DFT results

Compound  Space group  System  Method  Result
actinium phosphide  Fm-3m, no. 225  -  r²SCAN  elastic shear modulus 44 GPa; Young's modulus of elasticity 110 GPa
Li$_{4}$CaO  P4/nmm, no. 129  -  r²SCAN  elastic shear modulus 17 GPa; Young's modulus of elasticity 42 GPa
Sc$_{4}$ZrN$_{4}$  C2/m, no. 12  -  r²SCAN  V/N 12.9 Å^3/atom
La$_{2}$PbBi  Cmcm, no. 63  -  r2SCAN+rVV10  V/N 34.9 Å^3/atom
Li4Sr4Sb3As  Pm  gap: HSE06, wavelength: 589, thickness: 500  r2SCAN with independent particles and HSE06's gap  variation of the optical absorption onset with polarisation 0.43 eV; abs. coeff. (589 nm) 3.92 per μm; theoretical maximum solar cell efficiency for a film 500 nm thick 19.5 %; electronic contribution to the relative permittivity at the independent-particle level 8.36
Ba$_{2}$BiScO$_{6}$  Fm-3m, no. 225  ion: Cu, by: interstitial, directions: 1  a learned potential (on structures that it relaxed and DFT didn't)  lowest barrier to long-range interstitial Cu migration from a machine-learned interatomic potential 0.90 eV
Y3Zr3CoSn2  P-62m  -  r²SCAN  E$_{f}$ -0.47 eV atom⁻¹
Bi$_{2}$Se$_{2}$S  R-3m, no. 166  -  rev-vdW-DF2  V/N 28.1 Å^3/atom
Fe$_{9}$Zn(0001) surface  R-3m, no. 166  -  r²SCAN  surface energy σ 2.21 J m-2
Gd$_{2}$RhAg(110) surface  P4/mmm, no. 123  -  r²SCAN  surface energy σ 1.01 J m-2
MgHgTe2  I-42d  -  r2SCAN+rVV10  hydrogenic donor ionization energy E$_{D}$ 11.1 meV; hydrogenic donor radius 50.7 Å; static dielectric constant for point-charge screening 12.8
HgZn6O7  R3  -  r2SCAN+rVV10  crystal density 6.78 g/cm³; signed distance to the hull of all other phases (positive above) 43 meV atom⁻¹; cohesive energy of the solid 3.65 eV atom⁻¹